Computed values

| crystal | space group | case | method | result | lab value |
|---|---|---|---|---|---|
| baddeleyite titania | - | - | MN15 | calculated maximum gap around the Fermi energy 5.657 eV; calculated HOMO-LUMO gap 5.657 eV | TiO2 (phase not stated): band gap = 3.1 eV (approximate) |
| RaPdO2 | Cmcm | N substituting for O, 1 in 16 | DFT-HSE06 | calculated maximum gap around the Fermi energy 1.500 eV; calculated HOMO-LUMO gap 1.500 eV; total magnetic moment per cell 1 Bohr magnetons; highest spin moment of any atom 0.616 Bohr magnetons | - |